First-principles data

Si(100)-(2×1) slab with one OH at the same end of every dimer in a row and one H at the opposite end, surface Si atom (bonded to O and 2 Si, and to O of the adsorbate; 1.5 Å below the adsorbate-free surface's top heavy atom) beside reacted CF3COOH (inserted into a surface Si-Si bond), adsorbed at a surface density of 0.85 × 10¹⁴ per cm² by PBEsol ΔSCF on r2SCAN+rVV10 geometries (remark: other products may be lower) → Si 2p3/2 binding energy (referenced to the vacuum level of the adsorbate-free surface, calibrated to one measured line) 105.30 eV, EB(Si 2p3/2) − EB(substrate Si 2p3/2) 1.59 eV